{"compound": "conversion of surface-bound cyclo[C(CH2CH2)CHCHCHCH] to cyclo[C(CHCH2)CHCHCHCH] by O adatoms, with OH* as co-product, on Mo(110)", "method": "r2SCAN+rVV10//rev-vdW-DF2", "remark": "the same calculation in rev-vdW-DF2 missed its lab check", "activation energy relative to the separately adsorbed reactants [eV]": 1.16}
{"compound": "a-InGaZnO (In:Ga:Zn = 1:3:2)", "system": "Ga atom (bonded to 4 O; 3.89 Å from the defect) at an O vacancy (charge +2; the missing O was bonded to 2 Ga and 1 Zn; nearest metals Ga at 2.3 Å, Zn at 2.7 Å, Ga at 3.2 Å, Ga at 3.4 Å and Zn at 3.5 Å)", "method": "r2SCAN", "remark": "such values missed their lab check; a learned potential made the glass", "⁷¹Ga QCC (C_Q) [MHz]": -24.5, "η (EFG)": 0.34}